Al4 Co1 Cu3(110) slab (P4/mmm), 8.2 Å thick layer | MACE-MPA-0 (machine-learned potential) | γ_surf: 1.19 J m⁻²
I3 K2 Na1(100) slab (Immm), 7.2 Å thick layer | HSE | γ_surf: 0.19 J m⁻²